Computed values

We ran HSE on Ca3AlAs3 (Pnma) and found that its calculated bandgap is 1.4 eV.
We ran HSE on LaTaO4 (lanthanum orthotantalate) (I4_1/a) and found that its calculated bandgap is 6.4 eV.
When TaCu3Po3Se (Pma2) is calculated with HSE, the calculated bandgap is 1.5 eV.
We ran HSE on CaGd2Al4SiO12 (I4_1/acd) and found that its calculated bandgap is 6.4 eV.